Computed values

Within PBEsol, a Ga atom occupying a Co lattice site (GaCo) (site 1 of 2) in FeCo6Ge (iron cobalt germanide) (space group P-6m2, #187) (1 in 18) is found to have a unit-cell parameter a of 4.951 angstrom, a c-axis length of 4.044 angstrom, an average nearest-neighbor distance at the 12-coordinate dopant site of 2.520 angstrom and a relative change in mean atomic volume of 1.231 %.
A neutral Sb-on-In antisite (SbIn) in InAlPSb (space group P3m1, #156) (36-atom cell, from the pure elements) was studied in vdW-DF3-opt1 (remark: doubtful: it includes the strain energy of another functional's geometry), where its formation energy equals 1.24 eV.